First-principles data

compound & symmetry & system & functional & calculated smallest direct gap [eV] & energy relative to the unstrained cell [meV/atom] & mean in-plane stress, positive in tension [GPa] \\
\hline
AgAuZnSiS4 & I-4 & +2% biaxial strain in the (001) plane & HSE06 hybrid DFT & 1.881 & 3.558 & 1.403 \\